Computed values

Task: estimate the DFT-r2SCAN result for Cu2MnGaSe4 (space group I-4).
Answer: log moment slope with log volume 0.50 and hydrostatic bulk modulus 65.3 GPa